We ran r²SCAN on B on Si's site next to Sc on Si's site in 4H-SiC (P63mc) (4H polytype, charge 0, C1 symmetry, local vibrational mode: the 2nd highest of 3, mostly of atoms other than the defect's B, in a phonon gap) (remark: its lab check passed, but had no case like this) and found that its isotopic shift Δν in the harmonic approximation (¹⁰B relative to ¹¹B at the B atom of the defect) is 0.6 cm⁻¹.